Calculated properties

r2SCAN+rVV10 run on methylated silica glass (SiCOH) with three Si atoms for every two methyl groups (simulation cell Si₂₇C₁₈O₄₅H₅₄), reaction Si-CH3 + HCl → Si-Cl + CH4 of one molecule with one Si-CH3 bond, at one 1.85 Å bond picked for a low product, with the attacked Si bonded to 3 O and 1 C, and the leaving C to 3 H and 1 Si at angles of 111°, 111° and 111° to the bond, at the transition state (remark: the glass is a bond-switching model) finished: Bader effective charge of the Si being attacked = 3.16 e, Bader charge of the leaving carbon = -0.29 e, Bader charge q of the Cl from the incoming molecule = -0.72 e, QTAIM charge of the transferred H atom = 0.02 e
r2SCAN+rVV10 run on amorphous hydrogenated silicon carbide (a-SiC:H) containing 42 at.% hydrogen (Si₄₀C₄₄H₆₀ model), reaction Si-Si + NH3 → Si-NH2 + H-Si of one molecule with one Si-Si bond, at one 2.39 Å bond picked for a low transition state, with the attacked Si bonded to 2 C and 2 Si, and the leaving Si to 1 H, 2 C and 1 Si at angles of 98°, 116° and 116° to the bond, before the molecule comes (remark: the glass is a bond-switching model) finished: Bader effective charge of the Si being attacked = 1.65 e, Bader charge of the leaving silicon = 2.00 e
r2SCAN+rVV10 run on hydrogenated amorphous silicon carbonitride (SiCN:H) with 39% H (modelled as Si36N22C28H54), reaction Si-CH3 + HBr → Si-Br + CH4 of one molecule with one Si-CH3 bond, at one 1.86 Å bond picked as typical, with the attacked Si bonded to 2 N and 2 C, and the leaving C to 3 H and 1 Si at angles of 110°, 110° and 113° to the bond, before the molecule comes (remark: the glass is a bond-switching model) finished: Bader effective charge of the Si being attacked = 2.97 e, Bader charge of the leaving carbon = -0.70 e
r2SCAN+rVV10 run on SiO₂ with an amorphous structure, reaction Si-O + H2S → Si-SH + H-O of one molecule with one Si-O bond, at one 1.64 Å bond picked for a low product, with the attacked Si bonded to 4 O, and the leaving O to 2 Si at an angle of 128° to the bond, before the molecule comes (remark: a learned potential made the glass) finished: Bader effective charge of the Si being attacked = 3.25 e, Bader charge of the leaving oxygen = -1.62 e